Simulation summary

Crystal, Space group, System, Functional, Shortest interatomic distance from H in the bulk crystal (charge state +1) [angstrom], "net charge on the hydrogen atom from Löwdin population analysis, for the bulk defect with total charge +1 [e]"
Si, "Fd-3m, no. 227", "interstitial hydrogen atom at a 90° Shockley partial dislocation, Burgers vector 1/6⟨112⟩, line along ⟨110⟩, glide plane (111), core structure: glide set, with the single-period reconstruction, one defect per 15.4 Å of line", r²SCAN, 1.59, -0.11